r²SCAN ΔSCF gives an In atom (neighbours O at 2.02, 2.10, 2.12, 2.14 and 2.43 Å; nearest metal Zn at 2.89 Å; 2.45 Å from the defect) at an O vacancy (charge +2; the missing O was bonded to 2 In and 1 Zn; nearest metals Zn at 2.0 Å, In at 2.5 Å, In at 2.6 Å, Zn at 2.8 Å and Zn at 3.0 Å) in amorphous InGaZnO<sub>4</sub> generated with a cooling rate of 270 K/ps (remark: not checked against measurements; a learned potential made the glass; includes a lasting rearrangement of the glass; without the cell's charged background, about 0.2 eV higher per unit of positive charge) a core-level In 3d binding-energy shift (relative to its element's mean in the defect-free film) of 0.17 eV.
HSE06 ΔSCF on r²SCAN geometries predicts that substitutional hafnium on the indium site (HfIn) in bixbyite In<sub>2</sub>O<sub>3</sub> [No. 206] (charge +1, on the In site with 6 O at 2.13 to 2.23 Å, atom: In with 6 O at 2.17 to 2.24 Å, 3.4 Å from the defect) (remark: such values missed their lab check, which had only other elements) has a core-level In 3d binding-energy shift (relative to the same site in the perfect crystal) of 0.46 eV and a core-level In 3d binding-energy shift (relative to the mean over In's sites in the perfect crystal) of 0.41 eV.